First-principles data

| crystal | symmetry | system | theory | remark | classical thermal barrier for electron capture from the 1D configuration-coordinate model, starting charge state +1 [eV] | Marcus-theory energy barrier to electron capture, initial charge +1 [eV] |
|---|---|---|---|---|---|---|
| monoclinic HfO2 | No. 14 | point defect Ni_i, spin-polarized, total moment 1 μB at charge state +1 and 0 μB at charge state 0 | DD-r2SCAN | a lower electronic state was found; one vibration describes it poorly; such barriers missed their lab check, and real ones can be far lower | 0.25 | 0.06 |